Calculated properties

At the r²SCAN+U level, monoclinic CoCr2O7 (C2) shows a magnetic moment of 0.0 Bohr magnetons per atom.
At the r²SCAN+rVV10 level, Tl2InBSe6 (P1) shows a magnetic moment of 0.0 Bohr magnetons per atom.
At the r²SCAN level, tetragonal BeCO3 (P42/mbc) shows a magnetic moment of 0.0 Bohr magnetons per atom.
At the HSEsol level, monoclinic FrTaCl6 (C2/c) shows a magnetic moment of 0.0 Bohr magnetons per atom.
According to GGA-PBEsol, PbNbS3 (Pc) has a magnetic moment of 0.0 Bohr magnetons per atom.
According to GGA-PBE, tetragonal MnFe2ZrTe2 (P-4m2) has a magnetic moment of 0.5 Bohr magnetons per atom.
According to r²SCAN+rVV10, triclinic Th2(CN2)N2 (P-1) has a magnetic moment of 0.0 Bohr magnetons per atom.
At the GGA-PBE level, orthorhombic RbKPd (Pnma) shows a magnetic moment of 0.0 Bohr magnetons per atom.
At the r²SCAN level, monoclinic EuGaBS4 (P2) shows a magnetic moment of 1.0 Bohr magnetons per atom.
According to r²SCAN+rVV10, rhombohedral BaRuF6 (R-3) has a magnetic moment of 0.2 Bohr magnetons per atom.
At the r²SCAN level, rhombohedral CsAgCl2 (R-3m) shows a magnetic moment of 0.0 Bohr magnetons per atom.
According to r²SCAN, hexagonal Co3O4 (P63mc) has a magnetic moment of 0.0 Bohr magnetons per atom.
At the r²SCAN level, NaSbSe2 (C2/c) shows a magnetic moment of 0.0 Bohr magnetons per atom.
At the r²SCAN+U level, tetragonal Ra2PbCoO6 (I4/mmm) shows a magnetic moment of 0.0 Bohr magnetons per atom.
At the r²SCAN+rVV10 level, tetragonal SrFe2Se4 (I422) shows a magnetic moment of 0.0 Bohr magnetons per atom.
According to r²SCAN, rhombohedral BiCu3S3 (R-3) has a magnetic moment of 0.0 Bohr magnetons per atom.
According to r²SCAN+rVV10, cubic Ni3Ga (Pm-3m) has a magnetic moment of 0.2 Bohr magnetons per atom. Measurements on Ni3Ga (Pm-3m) find a saturation moment per atom of 0.122 μB (doped with 1 at.% Fe; printed per Fe atom, magnetization).
According to r²SCAN, monoclinic Ac2BiO3Br3 (P21/m) has a magnetic moment of 0.0 Bohr magnetons per atom.
At the r²SCAN level, CaZnGe (P63/mmc) shows a magnetic moment of 0.0 Bohr magnetons per atom.
At the HSEsol level, orthorhombic BaPbHfO4 (Pnma) shows a magnetic moment of 0.0 Bohr magnetons per atom.
At the r²SCAN level, NbCuAl (Imma) shows a magnetic moment of 0.0 Bohr magnetons per atom.
According to r²SCAN, rhombohedral Y2TiAl3 (R-3m) has a magnetic moment of 0.0 Bohr magnetons per atom.
According to GGA-PBE, tetragonal LiSmAs (P4/nmm) (remark: 4f moments left out) has a magnetic moment of 0.0 Bohr magnetons per atom.
According to vdW-DF3-opt2, tetragonal Bi2CuO2Br3 (P4/nmm) has a magnetic moment of 0.0 Bohr magnetons per atom.